Computed values

formula  space group  method  remark  result
rock-salt SiC  Fm-3m  DFT-PBEsol  -  electronic DOS in a window of about ±0.2 eV centered on the Fermi energy 0.136 states/eV per atom; E − E<sub>WZ</sub> 651.6 meV per atom
LaPd<sub>2</sub>Ga<sub>2</sub>  I4/mmm, #139  PET-OMAD-S (machine-learned potential)  doubtful: it relaxed to a cell whose proportions differ from the given one's by over 8%  C44 41.16 GPa; Poisson's ratio ν<sub>H</sub> in the Hill approximation 0.420